{"formula": "clean Cu(111)", "case": "one impact of a neutral 50 eV Ar atom, normal incidence, impact line 0.71 Å from one top Cu atom and 1.90 Å from another top Cu atom, slab at 0 K", "xc": "r²SCAN", "remark": "not checked against measurements; one trajectory, not a mean", "lasting energy change (of the relaxed slab and whatever left it, at rest, over the untouched slab and the free projectile) [eV]": 1.81}